Calculated properties

According to PBEsol, Hf₂Pd₃Si₄ in P3̄m1 has an energy of formation of -0.36 eV per atom.

According to WC+U, LiFeSn₂O₆ in R3 (spins up-up-down) has a net moment of 0.17 μB per atom.

According to PBEsol, TiNbRh₆Ga₄ in Cmmm has a lowest optical phonon at the zone centre (negative if imaginary) of 88.51 cm⁻¹.

At the r2SCAN level, LuNbSe₄ in C2/c shows a volume of 24.2 Å³ per atom.